Simulation summary

Within LDA, ordered AlAs0.5Sb0.5 (space group R3m) (remark: doubtful: it includes the strain energy of another functional's geometry) is found to have a formation energy from the elements of -0.29 eV/atom. Within MACE-MPA-0 (machine-learned potential), Cl substituting for O (6-fold site) in Sr2ZrTiO6 (space group I4/m) (1 in 24) is found to have an energy of substitution of 2.91 eV. Within LDA, the point defect Ga_W in WMoS2Se2 (space group P-6m2) (substituted fraction x = 1/4) (remark: doubtful: it includes the strain energy of another functional's geometry) is found to have an energy of substitution of 4.38 eV. A (0 0 1)-oriented surface of YNbO4 (space group P2/c) (13.1 Å slab) was studied in GGA-PBEsol, where its E_vac − E_CBM equals 3.87 eV. Within GGA-PBEsol, the (010) surface of RuVO4 (space group P21/c) (4.8 Å film) is found to have a vacuum work function of 5.56 eV. Within MACE-MPA-0 (machine-learned potential), CuNi3Al4 (space group Im-3m) is found to have an arithmetic mean of the Voigt and Reuss shear moduli of 63.93 GPa, a VRH-averaged elastic modulus E of 169.6 GPa, a highest zone-center phonon frequency of the computed cell of 344.9 1/cm and a mixing energy relative to NiAl and CuAl in the Pm-3m structure of -20.30 meV/atom. A (11-20)-oriented surface of wurtzite InAs (6.4 Å slab) was studied in LDA, where its ionization potential (IP) equals 5.43 eV. As measured, InAs (F-43m) has an ionisation energy of 5.3 eV (photoemission threshold). Within PET-OMAD-S (machine-learned potential), a (11-20)-oriented surface of Hg4CdSeTe4 (space group R3m) (4.6 Å slab) is found to have a surface energy of 0.15 J m-2. A two-dimensional (2D) nanosheet of Sn2GeSe6 was studied in PET-MAD-S 1.6 (machine-learned potential), where its formation energy from the elements equals -0.29 eV/atom. Within r²SCAN, a (11-20)-oriented surface of InAl2P2As (space group P3m1) (4.0 Å slab) (remark: doubtful: it includes the strain energy of another functional's geometry) is found to have a surface energy of 0.67 J m-2. Within GGA-PBE, the point defect Va_Sn× in Sn (space group Fm-3m) (27 atoms/cell) (remark: doubtful) is found to have a density of states within about 0.4 eV of the Fermi energy of 0.611 states/eV per atom. A two-dimensional (2D) nanosheet of InGa5Se6 (space group Cm) (2-layer stack) was studied in r²SCAN+D3(BJ), where its mean NN distance equals 2.463 Å, its thickness between the outermost atoms equals 12.98 Å and its average spacing between adjacent layers equals 8.131 Å. Within GGA-PBEsol, Te-I is found to have a unit-cell parameter a of 4.297 Å, a lattice constant c of 5.950 Å and a ρ of 6.682 g/cm3. In the lab, it shows a = 4.45, c = 5.88 Å (A8) and a density of 6.24 g/cm³ (hexagonal (trigonal symmetry), 298 K). The point defect Va_Ge× (site 2 of 6) in Ge3C (space group P3m1) (supercell of 32 atoms, under germanium-rich conditions) was studied in PBE+D3(BJ) (remark: doubtful: it includes the strain energy of another functional's geometry), where its formation energy equals -1.01 eV. A (0 1 0)-oriented surface of W6C5 (space group C2/m) (13.7 Å slab) was studied in GGA-PBEsol, where its vacuum work function equals 4.72 eV. The point defect C_N in a sheet of BN (substituted fraction x = 1/16) was studied in GGA-PBEsol, where its E_vac − E_CBM equals 4.97 eV. A (1 1 0)-oriented surface of zinc-blende Si0.5Ge0.5 (slab thickness 6.0 Å, H-passivated) was studied in GGA-PBE, where its γ (relative to bulk and molecular H2) equals 0.225 J m-2. Within PBE+rVV10L, HfTiNb2O8 (space group Cm) (remark: doubtful: it includes the strain energy of another functional's geometry) is found to have a formation energy from the elements of -2.97 eV/atom. RhCo (space group R-3m) was studied in GGA-PBE, where its net magnetic moment μ equals 1.06 μB/atom. Within r²SCAN, a neutral Ti vacancy in ZrTiN2 (space group R-3m) (28-atom cell) is found to have a density of states within about 0.4 eV of the Fermi energy of 0.284 states/eV per atom. Within GGA-PBEsol, a (0 0 1)-oriented surface of Cu2GaAlO4 (space group Pnnm) (5.8 Å slab) is found to have an E_vac − E_CBM of 3.75 eV. S substituting for Se (site 1 of 2) in Cd3Se2Te (space group P3m1) (1 in 18) was studied in LDA, where its energy of substitution equals -0.18 eV. Within revPBE+D3(BJ), a (1 1 0)-oriented surface of beta-cristobalite SiO2 (space group I-42d) (7.1 Å slab) is found to have an ionization potential (IP) of 8.02 eV. As measured, SiO2 (amorphous) has an ionisation energy of 9.4 eV. SnZnSeTe (space group R3m) was studied in GGA-PBE, where its density of states within about 0.4 eV of the Fermi energy equals 0.223 states/eV per atom.